First-principles data

## free pair of neutral technetium and mercury atoms, lowest electronic state found, classical scattering by the repulsive part of the potential, Tc striking Hg at rest, by laboratory energy
scalar-relativistic r2SCAN results
remark: not checked against measurements
nuclear stopping cross section (at 149 eV): 359 eV Å²
nuclear stopping cross section (at 446 eV): 692 eV Å²
nuclear stopping cross section (at 1488 eV): 1350 eV Å²
nuclear stopping cross section (at 4464 eV): 2280 eV Å²

## free pair of neutral nitrogen and zirconium atoms, lowest electronic state found, classical scattering by the repulsive part of the potential, Zr striking N at rest, by laboratory energy
scalar-relativistic r2SCAN results
remark: not checked against measurements
nuclear stopping cross section (at 751 eV): 433 eV Å²
nuclear stopping cross section (at 2254 eV): 795 eV Å²
nuclear stopping cross section (at 7513 eV): 1260 eV Å²
nuclear stopping cross section (at 22538 eV): 1670 eV Å²

## free pair of neutral hydrogen and krypton atoms, lowest electronic state found, classical scattering by the repulsive part of the potential, H striking Kr at rest, by laboratory energy
scalar-relativistic r2SCAN results
remark: not checked against measurements
nuclear stopping cross section (at 101 eV): 2.41 eV Å²
nuclear stopping cross section (at 304 eV): 3.09 eV Å²
nuclear stopping cross section (at 1012 eV): 3.47 eV Å²
nuclear stopping cross section (at 3036 eV): 3.31 eV Å²

## free pair of neutral lithium and scandium atoms, lowest electronic state found, classical scattering by the repulsive part of the potential, Li striking Sc at rest, by laboratory energy
scalar-relativistic r2SCAN results
remark: not checked against measurements
nuclear stopping cross section (at 115 eV): 44.3 eV Å²
nuclear stopping cross section (at 346 eV): 60.9 eV Å²
nuclear stopping cross section (at 1154 eV): 78.0 eV Å²
nuclear stopping cross section (at 3463 eV): 80.1 eV Å²

## an isolated pair of neutral V and Cu atoms, lowest electronic state found, classical scattering by the repulsive part of the potential, Cu striking V at rest, by laboratory energy
scalar-relativistic r2SCAN results
remark: not checked against measurements
nuclear stopping cross section (at 225 eV): 353 eV Å²
nuclear stopping cross section (at 674 eV): 647 eV Å²
nuclear stopping cross section (at 2247 eV): 1150 eV Å²
nuclear stopping cross section (at 6742 eV): 1810 eV Å²

## free pair of neutral nitrogen and germanium atoms, lowest electronic state found, classical scattering by the repulsive part of the potential, Ge striking N at rest, by laboratory energy
scalar-relativistic r2SCAN results
remark: not checked against measurements
nuclear stopping cross section (at 619 eV): 387 eV Å²
nuclear stopping cross section (at 1856 eV): 650 eV Å²
nuclear stopping cross section (at 6185 eV): 1020 eV Å²
nuclear stopping cross section (at 18556 eV): 1340 eV Å²

## free pair of neutral chromium and tungsten atoms, lowest electronic state found, classical scattering by the repulsive part of the potential, W striking Cr at rest, by laboratory energy
scalar-relativistic r2SCAN results
remark: not checked against measurements
nuclear stopping cross section (at 454 eV): 592 eV Å²
nuclear stopping cross section (at 1361 eV): 1190 eV Å²
nuclear stopping cross section (at 4536 eV): 2350 eV Å²
nuclear stopping cross section (at 13607 eV): 3860 eV Å²

## an isolated pair of neutral Xe and Hf atoms, lowest electronic state found, classical scattering by the repulsive part of the potential, Hf striking Xe at rest, by laboratory energy
scalar-relativistic r2SCAN results
remark: not checked against measurements
nuclear stopping cross section (at 236 eV): 692 eV Å²
nuclear stopping cross section (at 708 eV): 1300 eV Å²
nuclear stopping cross section (at 2359 eV): 2430 eV Å²
nuclear stopping cross section (at 7078 eV): 4090 eV Å²

## free pair of neutral chlorine and antimony atoms, lowest electronic state found, classical scattering by the repulsive part of the potential, Cl striking Sb at rest, by laboratory energy
scalar-relativistic r2SCAN results
remark: not checked against measurements
nuclear stopping cross section (at 129 eV): 202 eV Å²
nuclear stopping cross section (at 387 eV): 358 eV Å²
nuclear stopping cross section (at 1291 eV): 616 eV Å²
nuclear stopping cross section (at 3873 eV): 893 eV Å²

## an isolated pair of neutral Ti and Rh atoms, lowest electronic state found, classical scattering by the repulsive part of the potential, Rh striking Ti at rest, by laboratory energy
scalar-relativistic r2SCAN results
remark: not checked against measurements
nuclear stopping cross section (at 315 eV): 495 eV Å²
nuclear stopping cross section (at 945 eV): 967 eV Å²
nuclear stopping cross section (at 3150 eV): 1840 eV Å²
nuclear stopping cross section (at 9449 eV): 2840 eV Å²

## free pair of neutral boron and cesium atoms, lowest electronic state found, classical scattering by the repulsive part of the potential, Cs striking B at rest, by laboratory energy
scalar-relativistic r2SCAN results
remark: not checked against measurements
nuclear stopping cross section (at 1329 eV): 574 eV Å²
nuclear stopping cross section (at 3988 eV): 914 eV Å²

## free pair of neutral neon and hafnium atoms, lowest electronic state found, classical scattering by the repulsive part of the potential, Hf striking Ne at rest, by laboratory energy
scalar-relativistic r2SCAN results
remark: not checked against measurements
nuclear stopping cross section (at 985 eV): 584 eV Å²
nuclear stopping cross section (at 2954 eV): 1040 eV Å²
nuclear stopping cross section (at 9845 eV): 1820 eV Å²
nuclear stopping cross section (at 29535 eV): 2720 eV Å²